Calculated properties

HSE06 predicts that tetragonal NiMoNb₂Ti₂ [P4mm] has a D(E) averaged from about 0.4 eV below to about 0.4 eV above EF of 0.776 states/eV per atom and a ΔH_mix relative to Ti₄MoNi (P4/mmm) and Nb₄MoNi (P4/mmm) of -30.49 meV per atom.